| Compound | Symmetry | Case | Theory | Remark | Substitutional energy [eV] |
|---|---|---|---|---|---|
| Al4Cu3PdLa2 | P-4m2 | Si-on-Al substitution (site 1 of 3), 1 in 16 | SevenNet-0 (machine-learned potential) | - | -0.10 |
| GaNi3Ca2Si4 | C222 | Ag-on-Ni substitution (4-fold site), 1 in 9 | mBEEF | doubtful: it includes the strain energy of another functional's geometry | 0.48 |
| Zn10Cu2Mg | P-1 | Pt-on-Cu substitution (site 2 of 2), 1 in 4 | r²SCAN+rVV10 | - | -1.21 |
| RhPd3As8 | R-3 | Pt substituting for Pd, 1 in 6 | SevenNet-0 (machine-learned potential) | - | -0.57 |